Computed values

Formula; Symmetry; Case; Theory; Remark; Result
VWTc2(110) slab; #225; -; PBEsol; -; electron work function 4.85 eV
Na4GaAlTa2O10; Pmc21; -; at 0 K, r2SCAN; -; "largest clamped electro-optic coefficient 40.92 pm/V; n³r^S in the optimum orientation 295.5 pm/V; max. n³r^S/ε (ε parallel to the field) 4.72 pm/V"
LuHf2Be2Ge2; #71; -; r2SCAN; -; cell volume per atom 16.6 Å³ per atom
TlGaAl2As4; #82; -; r2SCAN+rVV10; -; E_form -0.38 eV atom⁻¹
KSnAsTe; #127; -; r2SCAN+rVV10; -; cell volume per atom 31.3 Å³ per atom
AgSe; #61; temperature: 300, bands: hse06, carriers: holes, doping: 19; r2SCAN's bands fitted to HSE06's (with spin-orbit coupling); -; energy gap Eg of the band structure used, at the HSE06+SOC level 1.19 eV
Zr2NbTe7; I4/mmm; (211) surface; r2SCAN+rVV10; -; surface energy 0.77 J/m²
OsGe2; C2/m; -; r2SCAN; -; magnetization M 0.00 μB per atom
Be5Te4S; #4; -; r2SCAN+rVV10; -; E_form -0.57 eV atom⁻¹
RbSrFe4P4; #123; -; r2SCAN, with independent particles; -; "thin-film extinction coefficient (k) at λ = 365 nm 1.70; optical constant n of the film at a wavelength of 365 nm 1.91"
CuMnTe2; #122; -; PBEsol; -; "e-ph-limited resistivity at 300 K, minimised over current direction 52.96 μΩ cm; average phonon-limited current spin polarization 100 %; absolute value of the average spin polarisation of the phonon-limited current 100 %; maximum spin polarization of the phonon-limited current over all directions 100 %"
Cs3AlBi2; #61; -; r2SCAN+rVV10; -; cell volume per atom 46.5 Å³ per atom
FeTi6SbO16; #12; -; PBEsol+U, on the structure from r2SCAN; -; optical dielectric constant 7.28
Al2IrO6; #136; -; r2SCAN; -; incompressibility 244 GPa
LuBiCl6; #5; gap: HSE06, wavelength: 193, period: 100, width: 30, height: 150; Meep, on PBEsol with the gap of HSE06; -; "wire-grid extinction ratio (ER) at λ = 193 nm 43.8 dB; wire-grid polarizer transmittance at 193 nm 28 %"
Er2HfSeS4; #62; -; HSE06; 4f levels left out; calculated Eg (direct) 1.84 eV
Pr2MgNiO6; #11; -; r2SCAN, harmonic; -; single-axis r.m.s. atomic displacement √⟨u²⟩ of Ni at T = 298 K (r2SCAN meta-GGA) 0.054 Å
silica; #19; -; r2SCAN; -; "energy separation to the next conduction band at the CBM 0.37 eV; smallest separation ΔE_min to the next band for near-edge hole states 0.00 eV; minimum eigenvalue of the hole effective-mass tensor 2.39 mₑ; highest hole effective mass in any crystal direction 25.08 mₑ; energy separation between the VBM and the opposite-spin valence band edge 0.00 eV; splitting between the top two valence bands at the VBM 0.02 eV"
NaPbP(10-12) slab; #186; -; r2SCAN+rVV10; perhaps lowered by a distortion; surface energy 0.64 J/m²
MgCdZn2Sb4; #4; temperature: 300, mass of: Cd, mass: 65.4; Boltzmann equation in r2SCAN, with Cd's mass set to 65.4; -; "wave-like tunneling fraction of the lattice thermal conductivity at 300 K from the Boltzmann transport equation in r2SCAN with the mass of one element altered 7.27 %; 4-phonon to total scattering rate ratio τ_4ph⁻¹/τ_tot⁻¹ for heat-carrying modes with one element's mass rescaled (phonon BTE, r2SCAN, 300 K) 8.4 %; phonon mean free path at 50% cumulative lattice thermal conductivity at 300 K (BTE, r2SCAN, one element's mass changed) 82.9 nm; a-axis lattice thermal conductivity κ_lat at 300 K with mass substitution on one element (r2SCAN, phonon BTE) 1.94 W/m·K; r2SCAN lattice thermal conductivity κ_lat in the b direction at 300 K from the Boltzmann transport equation with one element's mass altered 1.91 W/m·K; phonon thermal conductivity in the c direction at 300 K from the BTE with r2SCAN force constants and one element assigned a different mass 1.72 W/m·K"
rock-salt lead polonide(311) slab; -; -; r2SCAN+rVV10; -; surface energy 0.44 J/m²
Ba6PtGeBi(10-10) slab; #174; -; r2SCAN; -; surface energy 0.37 J/m²
TiNbRu2(111) slab; #225; -; r2SCAN; -; surface energy 2.50 J/m²
Li2AgTaTe4; #111; -; r2SCAN; -; cell volume per atom 31.8 Å³ per atom